First-principles data

TiHfLaKO₆ [Pmm2], (100) biaxial strain, ε = +2.4% by PBEsol → volume 13.3 A^3/atom
AlNO₄ [P3₁21] by r2SCAN → volume 9.8 A^3/atom
Ni₃MnZr₂ [P6₃/mmc] by PBE → E_form -0.35 eV per atom
HgCd₂S₃ [I-4m2], (001) biaxial strain, ε = +1% by PBEsol → wavenumber of the lowest-lying optical phonon at the Brillouin zone centre (negative if imaginary) 34.04 1/cm